{"compound": "Ba2ScBiSn2O9", "space_group": "Cmmm", "method": "r2SCAN meta-GGA", "electron effective mass [m_e]": 0.59}
{"compound": "Ca2LaPt2PdGa3", "space_group": "Amm2", "method": "PET-OMat-S (machine-learned potential)", "remark": "without LO-TO splitting", "highest phonon wavenumber at q = 0 (without LO–TO splitting) [cm⁻¹]": 214}
{"compound": "TlVF8", "space_group": "Amm2", "method": "DFT (PBEsol)", "cell volume per atom [Å^3/atom]": 14}
{"compound": "Cu7S5SeTe", "space_group": "R3m", "system": "at 9 GPa", "method": "DFT (PBEsol)", "computed band gap Eg [eV]": 0.0}
{"compound": "AuAgBr5", "space_group": "C2/m", "system": "+0.8% biaxial strain in the (100) plane", "method": "HSE06+D3(BJ)", "remark": "doubtful: the k-mesh, or the interpolation on it, may be too coarse", "DOS within ~0.2 eV of EF [states/eV per atom]": 0.072}
{"compound": "La3TiO4Cl5", "space_group": "Pnma", "method": "HSE06 hybrid DFT", "computed band gap Eg [eV]": 5.2}
{"compound": "GdAu2Ge2", "space_group": "I4/mmm", "method": "r2SCAN meta-GGA", "DOS within ~0.2 eV of EF [states/eV per atom]": 0.256, "spin polarisation in the vicinity of the Fermi level [%]": -8.45, "largest on-site spin moment [Bohr magnetons]": 6.795}
{"compound": "Ga2Al5P4Bi3", "space_group": "R3m", "method": "PET-OMAD-S (machine-learned potential)", "stiffness matrix element C44 [GPa]": 23.64, "νH": 0.317, "aggregate compressional wave velocity VP [km s⁻¹]": 4.323, "polycrystalline transverse sound velocity [km s⁻¹]": 2.239, "Debye temperature derived from elastic moduli [K]": 256.4}
{"compound": "Zr2SOH2Br2", "space_group": "Pm", "method": "r²SCAN+D3(BJ)", "minimum distance from S to its nearest neighbors [Å]": 2.575, "first-shell S bond distance (max.) [Å]": 2.673}
{"compound": "Mn5Ga2Ge", "space_group": "I-4m2", "system": "+1% biaxial strain in the (001) plane", "method": "PBEsol+DMFT", "remark": "not the ground state", "highest long-lived on-site d-electron moment in the paramagnetic (PM) phase [Bohr magnetons]": 2.382, "largest unscreened (instantaneous) d-shell local moment [Bohr magnetons]": 2.882}
{"compound": "TiMoPbC", "space_group": "P6_3mc", "method": "HSE06 hybrid DFT", "ΔHf [eV/atom]": -0.3}
{"compound": "MgZn2Te3", "space_group": "I-4m2", "method": "HSE06@PBE", "computed Eg^dir [eV]": 2.388}